DFT results

DFT (PBEsol) predicts that VTi3C2N2(010) surface (Cm) (4.5 Å film) has a density of states within about 0.2 eV of the Fermi level of 0.435 states/eV per atom.